First-principles data

Ta2TiVB4 (space group P2/m) / GGA-PBEsol / mean bond length between the B site and its 6 nearest neighbours 2.236 angstrom
Sc2BN3 (space group C2/m) / GGA-PBE / mean bond length between the B site and its 6 nearest neighbours 2.086 angstrom